compound; system; theory; remark; result
am-InGaZnO4; 96 O atoms, melt-quench model no. 2, without defects; r2SCAN; "such values missed their lab check; a learned potential made the glass"; "site-averaged absolute value of C_Q for ¹⁷O (all O sites) 3.68 MHz; mean absolute ¹⁷O C_Q of the 50 OM3 sites (M = metal) 4.69 MHz; mean absolute ¹⁷O C_Q of the 45 OM4 sites (M = metal) 2.58 MHz"
oxygen vacancy with 2 incorporated hydrogen atoms near the interface of amorphous Al2O3 on amorphous InGaZn4O7; 0.2 Å into the a-InGaZn4O7 from interface 2; HISS; "one site in one model; a metastable level in HSE06; includes a wider rearrangement of the stack; the same calculation in HSE06 missed its lab check"; Fermi level above the amorphous InGaZn4O7 VBM at which charge states +1 and 0 have equal formation energy 2.55 eV
a-In-Zn-O (cation ratio In:Zn = 2:1); "O atom (bonded to 3 In and 1 Zn; to 2 In and 1 Zn without the defect; 3.57 Å from the defect) at interstitial H (charge -1; as a hydroxyl; nearest metals In at 2.6 Å, Zn at 2.7 Å, In at 2.7 Å, In at 2.7 Å and Zn at 2.8 Å)"; r2SCAN; "not checked against measurements; a learned potential made the glass; it may ionize in a larger cell; metals trap two of the electrons, and in HSE06 such forms are almost never as stable as charge +1; without the cell's charged background, about 0.2 eV higher per unit of positive charge; with the core hole its sign may differ"; "initial-state ΔBE(O 1s) vs. the O mean in the defect-free film -0.63 eV; initial-state O 1s core-level shift (CLS) from the same atom's binding energy in the pristine structure -0.18 eV"
gaseous SnCl3(OtBu); name: (tert-butoxo)trichlorotin; PBE0-D3(BJ)//ωB97X-D3(BJ); "not checked against measurements; the ion is at best metastable"; adiabatic ionisation energy 9.33 eV
gas-phase dissociative electron attachment e⁻ + SiH3(NEt2) → SiH3 + NEt2⁻; -; PBE0-D3(BJ)//ωB97X-D3(BJ); not checked against measurements; thermochemical threshold at 0 K 2.96 eV
atomic H adsorbed on GaAs(100)-(2×2), ending in As-S pairs; coverage 0.78 per nm²; rev-vdW-DF2//r2SCAN+rVV10; "not checked against measurements; a bond of the surface opens"; "adsorption energy (negative if bound) -1.92 eV; E_ad referenced to 0.5 H2 0.51 eV"
hafnia (HfO2); primary knock-on hafnium atom, monoclinic baddeleyite structure, axes a < b < c, β = 99°, bonded to 7 O, 192-atom cell at 0 K, kicked about 3° off [100], 33° from pointing at a bonded neighbour, on a line that passes 1.1 Å from the O atom 1.7 Å ahead, one trajectory after a recoil of 14.3 eV; RPBE on r2SCAN geometries; "not checked against measurements; may be off, as a trajectory didn't conserve energy well"; highest potential energy of any trajectory frame, referenced to the ideal crystal 10.80 eV
β-Si3N4(0001) surface with 6.0 NH2/nm² and 6.0 NH/nm²; "reaction N-SiH2(NEt2)* + N → N-SiH2(NEtCHMe)* + NH (hydrogen abstraction by a radical; following N-H* + SiH2(NEt2)2 → N-SiH2(NEt2)* + HNEt2; the grafted Si is bonded to one NH of the surface), calculated in a cell of 1.50 square nanometers"; HSE06-D3(BJ)//r2SCAN+rVV10; "not checked against measurements; no other adsorption site was searched"; reactant E_ad (negative for exothermic adsorption) -0.01 eV
otherwise H-covered Ge(110); band of the symmetric Ge-H stretch of GeH3 bonded to Ge (one mode per cell) at the reacting site after the step GeH4(g) → GeH3* + H* (at two bonded surface atoms (bare Ge and bare Ge)), 1.4 nm² cell; rev-vdW-DF2; the product may have lower forms; ω_harm 2030 cm-1
amorphous In-Ga-Zn oxide (In:Ga:Zn = 1:1:2); "O atom (bonded to 1 In, 1 Ga and 2 Zn; 3.90 Å from the defect) at an O vacancy holding one H (charge -1; as H on metal; the missing O was bonded to 1 Ga and 2 Zn; nearest metals Zn at 1.6 Å, Zn at 1.9 Å, Ga at 2.0 Å, Zn at 2.9 Å and Ga at 3.3 Å)"; r2SCAN; "such values missed their lab check; a learned potential made the glass; it may ionize in a larger cell; metals trap two of the electrons, and in HSE06 such forms are almost never as stable as charge +1"; "oxygen-17 quadrupolar coupling C_Q 2.78 MHz; η_Q 0.11"
HBr/Ni(111), clean surface; 1.20 intact molecules per nm²; rev-vdW-DF2; at best metastable, as a reacted form is lower in r2SCAN+rVV10; shortest Br-Ni bond length between adsorbate and surface 2.54 Å
chlorine substituting for oxygen in amorphous indium gallium oxide with In:Ga = 1:1; O site, d(Ga–O) = 1.85, 1.88, 2.04 Å in the defect-free cell, E_F = E_CBM, chemical potentials from ½Cl2 and ½O2; DD-PBE0; "a learned potential made the glass; not checked against measurements; one site in one model; the ion has left its site, so it's more like an interstitial near a neutral vacancy; includes a lasting rearrangement of the glass"; formation energy in charge state -1 3.62 eV
3C-silicon carbide; Fe on the C site, charge state +2, 2 unpaired electrons, off-site Fe resembling a vacancy-interstitial pair, free-carrier scattering neglected; HSE06 (partly with r2SCAN force constants) + T-matrix and Boltzmann transport; "the same calculation in r2SCAN missed its lab check on dopants that give free carriers; the defect's scattering is probably a little low; leaves out scattering by the defect's spin or reorientation; may not be converged in the phonon mesh; from a small supercell, whose images affect the defect strongly"; "defect density required to reduce the lattice thermal conductivity by 10% at 300 K 1.9e+18 cm^-3; defect density required to reduce the lattice thermal conductivity by 50% at 300 K 3.9e+19 cm^-3"
gas-phase electron-impact dissociative ionization InHI + e⁻ → I⁺ + InH + 2e⁻; -; CCSD(T)//ωB97X-D3(BJ); not checked against measurements; thermochemical threshold at 0 K 11.76 eV
Cu2O(100) at a bridging OH coverage of 5.6 nm⁻² (a proxy for the native oxide on Cu) versus amorphous HfO2 at a surface OH coverage of 6.7 nm⁻²; initial uptake of tetrakis(tert-butoxo)hafnium with no inhibitor, precursor gas at 10 Pa; transition-state theory on optB88-vdW//r2SCAN+rVV10 (no better than guessing on published processes); "r2SCAN+rVV10 missed its lab check on sticking probabilities; first steps on ideal surfaces, not a film's selectivity; one patch of a glass that a learned potential made; this approach missed its lab check on selectivity"; "log10 of the uptake rate on oxidised Cu over that on HfO2 at 150 °C 0.0; log10 of the uptake rate on oxidised Cu over that on HfO2 at 250 °C -0.1; log10 of the uptake rate on oxidised Cu over that on HfO2 at 350 °C -0.9"
reaction CH2NH2* → CH2NH* + H* on β-Mo2N(001); -; non-spin-polarized r2SCAN+rVV10//rev-vdW-DF2; "the same calculation in rev-vdW-DF2 missed its lab check; these minima needn't be the lowest"; "activation barrier of the forward step, referenced to the local minimum just before the saddle point 1.124 eV; reverse E_a from the product-side minimum next to the TS 0.984 eV"